## In-Zn-O in the amorphous phase (In:Zn at. ratio 1:3), Zn atom (neighbours O at 1.98, 1.99 and 2.08 Å; H at 1.58 Å; nearest metal Zn at 3.00 Å; 1.58 Å from the defect) at an O vacancy holding one H (charge -1; as H on metal; the missing O was bonded to 2 In and 2 Zn; nearest metals Zn at 2.1 Å, In at 2.2 Å, In at 2.3 Å, Zn at 2.8 Å and Zn at 3.0 Å)
r2SCAN ΔSCF results
remark: not checked against measurements; a learned potential made the glass; it may ionize in a larger cell; metals trap two of the electrons, and in HSE06 such forms are almost never as stable as charge +1; without the cell's charged background, about 0.2 eV higher per unit of positive charge
Zn 2p chemical shift in binding energy, referenced to the average of all Zn sites in the defect-free film: 0.04 eV

## a-InGaZnO (In:Ga:Zn = 1:3:2), Zn atom (with a share of the trapped electrons; neighbours O at 2.03, 2.10 and 2.16 Å; nearest metal Ga at 2.45 Å; 1.16 Å from the defect) at an O vacancy (charge 0; the missing O was bonded to 1 Ga and 3 Zn; nearest metals Zn at 1.2 Å, Ga at 1.4 Å, Zn at 3.0 Å, Zn at 3.2 Å and Ga at 3.2 Å)
r2SCAN ΔSCF results
remark: not checked against measurements; a learned potential made the glass; includes a lasting rearrangement of the glass
Zn 2p chemical shift in binding energy, referenced to the average of all Zn sites in the defect-free film: 0.26 eV

## In-Zn-O in the amorphous phase (In:Zn at. ratio 1:2), Zn atom (neighbours O at 1.95, 2.01, 2.18 and 2.44 Å; H at 1.63 Å; nearest metal Zn at 2.65 Å; 1.63 Å from the defect) at interstitial H (charge -1; as H on metal; nearest metals Zn at 1.6 Å, Zn at 1.7 Å, In at 2.8 Å, Zn at 2.8 Å and Zn at 3.3 Å)
r2SCAN ΔSCF results
remark: not checked against measurements; a learned potential made the glass; usually not the lowest form at this charge; without the cell's charged background, about 0.2 eV higher per unit of positive charge
Zn 2p chemical shift in binding energy, referenced to the average of all Zn sites in the defect-free film: 0.46 eV

## amorphous In-Ga-Zn oxide (In:Ga:Zn = 1:1:4), Zn atom (neighbours O at 1.94, 1.98 and 2.14 Å; H at 1.62 Å; nearest metal Zn at 2.93 Å; 1.62 Å from the defect) at an O vacancy holding one H (charge -1; as H on metal; the missing O was bonded to 1 Ga and 2 Zn; nearest metals Ga at 1.6 Å, Zn at 1.7 Å, Zn at 2.3 Å, Zn at 3.1 Å and Zn at 3.2 Å)
LAK ΔSCF on r2SCAN geometries results
remark: not checked against measurements; a learned potential made the glass; metals trap two of the electrons, and in HSE06 such forms are almost never as stable as charge +1; without the cell's charged background, about 0.2 eV higher per unit of positive charge
Zn 2p chemical shift in binding energy, referenced to the average of all Zn sites in the defect-free film: 0.15 eV

## In-Zn-O in the amorphous phase (In:Zn at. ratio 1:5), Zn atom (neighbours O at 1.91, 1.93 and 1.98 Å; H at 1.80 Å; nearest metal Zn at 2.75 Å; 1.8 Å from the defect) at an O vacancy holding two H (charge +2; as one H on metal and a hydroxyl; the missing O was bonded to 4 Zn; nearest metals Zn at 1.7 Å, Zn at 2.0 Å, Zn at 2.2 Å, Zn at 2.6 Å and In at 3.1 Å)
HSE06 ΔSCF on r2SCAN geometries results
remark: not checked against measurements; a learned potential made the glass; includes a lasting rearrangement of the glass; without the cell's charged background, about 0.2 eV higher per unit of positive charge
Zn 2p chemical shift in binding energy, referenced to the average of all Zn sites in the defect-free film: 0.32 eV

## amorphous In-Ga-Zn oxide (In:Ga:Zn = 5:1:3), Zn atom (neighbours O at 1.90, 2.03, 2.06 and 2.20 Å; H at 1.73 Å; nearest metal Zn at 2.93 Å; 1.73 Å from the defect) at interstitial H (charge -1; as H on metal; nearest metals Zn at 1.7 Å, Zn at 1.9 Å, In at 2.3 Å, Ga at 2.4 Å and Zn at 3.1 Å)
r2SCAN ΔSCF results
remark: not checked against measurements; a learned potential made the glass; usually not the lowest form at this charge; without the cell's charged background, about 0.2 eV higher per unit of positive charge
Zn 2p chemical shift in binding energy, referenced to the average of all Zn sites in the defect-free film: 0.10 eV

## amorphous Ga-Zn oxide (Ga:Zn = 1:1), Zn atom (with a share of the trapped electrons; neighbours O at 1.94 and 1.99 Å; nearest metal Zn at 2.38 Å; 1.77 Å from the defect) at an O vacancy (charge 0; the missing O was bonded to 4 Zn; nearest metals Zn at 1.8 Å, Zn at 1.8 Å, Zn at 1.9 Å, Zn at 3.0 Å and Ga at 3.3 Å)
r2SCAN ΔSCF results
remark: not checked against measurements; a learned potential made the glass
Zn 2p chemical shift in binding energy, referenced to the average of all Zn sites in the defect-free film: 0.31 eV

## Ga-Zn-O in the amorphous phase (Ga:Zn at. ratio 1:5), Zn atom (neighbours O at 1.92 and 2.05 Å; H at 1.77 Å; nearest metal Zn at 2.35 Å; 1.53 Å from the defect) at an O vacancy with one H 2.6 Å away (charge -1; as H on metal; the missing O was bonded to 1 Ga and 2 Zn; the metals nearest to the vacant site are Zn at 1.4 Å, Zn at 1.5 Å, Zn at 1.8 Å, Ga at 2.5 Å and Zn at 2.9 Å)
r2SCAN ΔSCF results
remark: not checked against measurements; a learned potential made the glass; it may ionize in a larger cell; metals trap two of the electrons, and in HSE06 such forms are almost never as stable as charge +1; without the cell's charged background, about 0.2 eV higher per unit of positive charge
Zn 2p chemical shift in binding energy, referenced to the average of all Zn sites in the defect-free film: 0.41 eV